Q: What does r2SCAN+SOC give for ordered Sc2SiTe0.75Se0.25 (R-3m) (remark: doubtful: it includes the strain energy of another functional's geometry)?
A: The Sc2SiTe–Sc2SiSe mixing energy (R-3m endmembers as reference) is 12.47 meV/atom.